Computed values

| Compound | System | Functional | Remark | E_TS(covered) − E_TS(clean), both relative to the gas phase [eV] |
|---|---|---|---|---|
| the reaction MoO2Br2* + Al* → MoO2Br* + AlBr* on Mo(110) precovered with 14.3 Al per nm² | 1.12 nm² cell | rev-vdW-DF2 | this method missed its lab check on clean surfaces' barriers | 1.83 |
| reaction Ni(CH2CHCH2)(Cp)* → Ni(CH2CHCH)(Cp)* + H* on Si-terminated NiSi2(111) precovered with 5.2 CH2CHCH2 per nm² | A = 1.15 nm² | r2SCAN+rVV10//rev-vdW-DF2 | the same calculation in rev-vdW-DF2 missed its lab check on clean surfaces' barriers; the layer has a lower arrangement that the search missed; the surface itself rearranges; counts from the reactant's rearranged layer; the top may be too high, as its layer is in a higher form than the reactant's; the search may have missed a lower arrangement of the layer; it binds differently on the clean surface | 1.74 |
| CoH(PF3)4* → Co(PF3)4* + H* on Si-precovered Co/Si-terminated CoSi(100) (14.1 Si/nm²) | A = 1.56 nm² | r2SCAN+rVV10//rev-vdW-DF2 | the same calculation in rev-vdW-DF2 missed its lab check on clean surfaces' barriers; the surface itself rearranges; the slab's lower magnetic state isn't used; the clean surface's value is doubtful | 0.17 |
| HCOOH(ads) → HCOO(ads) + H(ads) on Ru(0001) with 1.3 nm⁻² of preadsorbed 2,3-dimethylbutadiene | 1.59 nm² cell, dmbd: 2,3-dimethylbutadiene | r2SCAN+rVV10//rev-vdW-DF2 | the same calculation in rev-vdW-DF2 missed its lab check on clean surfaces' barriers; the clean surface's cell may differ in width | -0.06 |
| the reaction Rh(CH2CHCH2)(CO)2* → Rh(CO)2* + CH2CHCH2* on Rh(211) precovered with 11.2 H per nm² | 1.07 nm² cell | optB88-vdW//rev-vdW-DF2 | the same calculation in rev-vdW-DF2 missed its lab check on clean surfaces' barriers; it binds differently on the clean surface; the clean surface's value is doubtful | 1.43 |
| the reaction Sc(Me-amd)Cp2* → ScCp2* + Me-amd* on Al/Sc-terminated Al3Sc(111) precovered with 2.0 Me-amd per nm² | 2.03 nm² cell, Me-amd: N,N'-dimethylacetamidinate | RPBE//rev-vdW-DF2 | it binds differently on the clean surface; the clean surface's value is doubtful | 3.47 |
| reaction AlH3(N(CH3)3)* → AlH2(N(CH3)3)* + H* on Al/Ni-terminated NiAl(110) precovered with 1.2 iPr-dad per nm² | 1.64 nm² cell, iPr-dad: 1,4-diisopropyl-1,4-diazabutadiene | optB88-vdW//rev-vdW-DF2 | the same calculation in rev-vdW-DF2 missed its lab check on clean surfaces' barriers; the clean surface's cell may differ in width | 0.08 |
| the reaction Ir(hfac)(CO)2* + H* → Ir(CO)2* + Hhfac* on Ir(211) precovered with 5.5 H per nm² | 1.82 nm² cell, Hhfac: hexafluoroacetylacetone (enol), hfac: hexafluoroacetylacetonate | optB88-vdW//rev-vdW-DF2 | the same calculation in rev-vdW-DF2 missed its lab check on clean surfaces' barriers; the clean surface's value is doubtful; the clean surface's cell may differ in width | 1.12 |
| the reaction TaCl* → Ta* + Cl* on Si-terminated TaSi2(10-12) precovered with 5.2 Cl per nm² | 1.53 nm² cell | RPBE//rev-vdW-DF2 | the barrier may be too high, as the path starts above the reactants' lowest state; the saddle has no imaginary mode on a rigid slab; the surface itself rearranges; the layer rearranges into a higher form than its reference, and a lower one may exist; the barrier may be too low, as DFT didn't follow the whole path | 2.44 |
| SiH3CH3* → CH3* + SiH3* on tetragonal MoSi2(112) (Si-terminated) with 16.9 F/nm² preadsorbed | A = 1.24 nm² | rev-vdW-DF2 | this method missed its lab check on clean surfaces' barriers; the layer has a lower arrangement that the search missed; the surface itself rearranges; the layer rearranges into a higher form than its reference, and a lower one may exist; may include a further rebuilding of the surface; the clean surface was searched harder than the layer; it binds differently on the clean surface | 2.35 |
| cleavage of SiHCl3* into SiCl3* and H* on CsCl-structured RuSi(110) with Ru/Si termination and 14.4 preadsorbed Si per nm² | A = 0.97 nm² | RPBE//rev-vdW-DF2 | the clean surface's value is doubtful; it binds differently on the clean surface | 0.85 |
| the reaction Nb(CH3)3Cl2* → Nb(CH2)(CH3)2Cl2* + H* on Si-terminated NbSi2(10-12) precovered with 13.7 Si per nm² | 1.53 nm² cell | r2SCAN+rVV10//rev-vdW-DF2 | the same calculation in rev-vdW-DF2 missed its lab check on clean surfaces' barriers; the layer has a lower arrangement that the search missed; it binds differently on the clean surface | 1.66 |
| dissociation of adsorbed SiH4 into adsorbed SiH3 and H on Br-covered, Si-terminated tetragonal WSi2(112) (6.4 Br nm⁻²) | A = 1.24 nm² | optB88-vdW//rev-vdW-DF2 | the same calculation in rev-vdW-DF2 missed its lab check on clean surfaces' barriers; the layer has a lower arrangement that the search missed; the surface itself rearranges; it binds differently on the clean surface | 0.26 |
| reaction Ni(CH2CHCH2)(Cp)* → Ni(CH2CHCH2)* + (Cp)* on Ni/Si-terminated NiSi(111) precovered with 2.6 H per nm² | A = 1.16 nm² | optB88-vdW//rev-vdW-DF2 | the same calculation in rev-vdW-DF2 missed its lab check on clean surfaces' barriers; the barrier may be too high, as the path starts above the reactants' lowest state; the layer rearranges into a higher form than its reference, and a lower one may exist; the clean surface was searched harder than the layer; DFT didn't follow the whole path; the clean surface's value is doubtful | 0.88 |
| reaction Al(CH3CH(CH2)CH3)3* → Al(CH3CH(CH2)CH3)2* + CH3CH(CH2)CH3* on Al-terminated RuAl(100) precovered with 6.2 CO per nm² | A = 1.61 nm² | RPBE//rev-vdW-DF2 | the barrier may be far too high, as the path may not begin at the reactant's lowest pose; the layer rearranges into a higher form than its reference, and a lower one may exist; the clean surface was searched harder than the layer; only an estimate, as no saddle converged; it binds differently on the clean surface | 2.28 |
| RhCl(CO)2* → Rh(CO)2* + Cl* on Rh-precovered Al/Rh-terminated RhAl(110) (15.8 Rh/nm²) | A = 1.01 nm² | optB88-vdW//rev-vdW-DF2 | the same calculation in rev-vdW-DF2 missed its lab check on clean surfaces' barriers; the clean surface's value is doubtful | -0.74 |